First-principles data

With r2SCAN, we obtain for V_O–2H complex near the interface of a-ZrO<sub>2</sub> on a-SiO<sub>2</sub> (1.2 Å into the a-ZrO<sub>2</sub> from interface 1) (remark: one site in one model; the defect moves or rebonds away from this site; a lower structure may be missing; the passivant doesn't stay bonded at the defect; a nearby site is lower; a lower state of another sort isn't counted; not checked against measurements) a binding energy (positive if bound) relative to 2 separate atoms of interstitial H 4.6 Å into the amorphous ZrO2 (Fermi level at the VBM of amorphous ZrO2) of -2.19 eV and a binding energy (positive if bound) relative to 2 separate atoms of interstitial H 4.6 Å into the amorphous ZrO2 (Fermi level at mid-gap of amorphous ZrO2) of -2.19 eV.